Crystal & Space group & System & Theory & Result \\
\hline
MoAs (molybdenum monoarsenide) & P-6m2 & at the lattice parameters of MoP & N12 & lowest zone-center optical phonon frequency (negative if imaginary) 348.4 cm^-1 \\
InZnAg & F-43m & - & SG4 & lowest zone-center optical phonon frequency (negative if imaginary) 114.5 cm^-1 \\
NaO$_3$ (sodium ozonide) & P2$_1$ & - & MACE-MPA-0 (machine-learned potential) & lowest zone-center optical phonon frequency (negative if imaginary) 54.74 cm^-1 \\
KIF$_6$ (potassium hexafluoroiodate) & R-3 & - & r²SCAN & lowest zone-center optical phonon frequency (negative if imaginary) -97.81 cm^-1; relative permittivity ε$_r$ (electronic contribution, averaged over directions) 2.387; static refractive index n(0) averaged over directions 1.545; extraordinary minus ordinary refractive index 0.032 \\
MgHgS2 & P3m1 & +2.25% uniaxial strain along [1-100] & r²SCAN & lowest zone-center optical phonon frequency (negative if imaginary) 21.38 cm^-1 \\
ordered ZnS$_{0.5}$Se$_{0.25}$Te$_{0.25}$ & Cm & - & r²SCAN & lowest zone-center optical phonon frequency (negative if imaginary) 50.97 cm^-1; relative permittivity ε$_r$ (electronic contribution, averaged over directions) 6.261; static refractive index n(0) averaged over directions 2.502 \\
ZrInNaSe$_3$ & P2$_1$/m & - & PET-OMat-S (machine-learned potential) & lowest zone-center optical phonon frequency (negative if imaginary) 43.42 cm^-1 \\
Rb2TaNbO6 & Amm2 & - & MACE-MPA-0+D3(BJ) (machine-learned potential) & lowest zone-center optical phonon frequency (negative if imaginary) 22.87 cm^-1 \\
Rb2Ba2BiSb & P-4m2 & - & r²SCAN & lowest zone-center optical phonon frequency (negative if imaginary) 25.18 cm^-1 \\
AsS$_2$ & C2/m & - & HSE06+D3(BJ) & lowest zone-center optical phonon frequency (negative if imaginary) -125.5 cm^-1 \\
K2Ba2BiSb & P-4m2 & - & r²SCAN+D3(BJ)-ATM & lowest zone-center optical phonon frequency (negative if imaginary) 29.62 cm^-1; relative permittivity ε$_r$ (electronic contribution, averaged over directions) 5.787; static refractive index n(0) averaged over directions 2.406 \\
ordered In$_{0.75}$Al$_{0.25}$As$_{0.5}$Sb$_{0.5}$ & P3m1 & +2% [0001] uniaxial strain & PET-OMAD-S (machine-learned potential) & lowest zone-center optical phonon frequency (negative if imaginary) 29.30 cm^-1 \\